Calculated properties

According to PBEsol ΔSCF on HSE06 geometries, an Al atom (bonded to 5 O at 1.81 to 2.05 Å; 1.8 Å from the defect's centre; 1.7 Å into the amorphous Al2O3 from the interface) at an O vacancy (charge +1; spin moment 1 μB; 0.1 Å into the amorphous Al2O3 from the interface) in a stack of amorphous ZrO2 on amorphous Al2O3 (remark: atoms' shifts narrowly missed their lab check; one small model of the interface; atoms move off their sites; the defect has rebonded away from its first site; the frozen core made Al's shifts 12% off in test molecules) has an initial-state part of the Al 2p shift (relative to the mean line inside the amorphous Al2O3 without the defect) of 0.69 eV and a final-state (screening) part of the Al 2p shift (relative to the mean line inside the amorphous Al2O3 without the defect) of -0.26 eV.